A (110) slab of cubic boron phosphide (9.6 Å slab) was studied in DFT-PBEsol, where its E<sub>surf</sub> equals 2.19 J/m2.
Within DFT-PBE, the (110) surface of rock-salt BaTe [Fm-3m] (22.6 Å film) is found to have an average nearest-neighbor distance ⟨d<sub>NN</sub>⟩ of 3.482 Å, a z<sub>max</sub> − z<sub>min</sub> of the slab's atomic positions of 20.03 Å and a shortest interatomic distance d<sub>min</sub> of 3.395 Å.
Substitutional Ba on the K site in cubic perovskite potassium nickel trifluoride (x_Ba = 25%) was studied in AM05+U, where its maximum local spin moment equals 1.651 μ_B.
Pb4SO3 [Pm] was studied in DFT (r2SCAN), where its electron effective mass equals 0.78 m_e.
A sheet of Sb2Te3 [R-3m] (2 layers) was studied in DFT (LDA), where its ionization potential (IP) equals 4.93 eV.
Within DFT-PBEsol, Fe substituting for Ti (site 1 of 2) in BaSrTi2O6 [P4mm] (1 in 8) (remark: doubtful) is found to have a net magnetic moment of the simulation cell (spin only) of 2 μ_B.
Pb5S4Se [C2/m] was studied in DFT (LDA) (remark: doubtful: the gap is so narrow that the bands may be inverted), where its electron effective mass equals 0.12 m_e.
A (010) slab of PtGeO<sub>3</sub> [Cc] (11.7 Å slab) was studied in DFT (r2SCAN), where its calculated E<sub>gap</sub> equals 0.67 eV.
Within PET-OMat-S+D3(BJ) (machine-learned potential), a neutral Ga-on-In antisite defect in InGaPAs [P3m1] (36-site supercell, all Δμ = 0 relative to the elemental phases) is found to have a ΔE<sub>f</sub> of -0.34 eV.
Si3GeC2 [P21] was studied in GFN1-xTB (tight binding), where its D(E) averaged from about 0.4 eV below to about 0.4 eV above E<sub>F</sub> equals 0.128 states/eV per atom.
Within rev-vdW-DF2, a sheet of GeBi<sub>2</sub>Se<sub>2</sub>Te<sub>2</sub> [R3m] (1-layer slab) is found to have an average nearest-neighbor distance ⟨d<sub>NN</sub>⟩ of 2.944 Å, a distance between the outermost atomic planes of 10.95 Å and a length of lattice vector a of 4.186 Å.
A (10-10) slab of dhcp copper (4.5 Å slab) was studied in rSCAN (remark: doubtful: it includes the strain energy of another functional's geometry), where its E<sub>surf</sub> equals 1.57 J/m2. When Cu (fcc, Fm-3m) is measured, the mean surface energy is 1.7 J/m².